{"formula": "ferroelectric o-phase (Pca21) Hf₀.₅Zr₀.₅O₂ (001) layer between two grounded W (110) contacts", "case": "8 cation planes thick, ordered alloy, bcc W strained to fit the film, abrupt single-domain model, polarization counted from cubic fluorite, with 1/6 O removed for each outermost cation at its top interface, polarized toward the top interface", "xc": "r²SCAN+rVV10", "remark": "not checked against measurements", "E⊥ in the film (normal to the film plane, negative if opposing P) [MV/cm]": 1.9}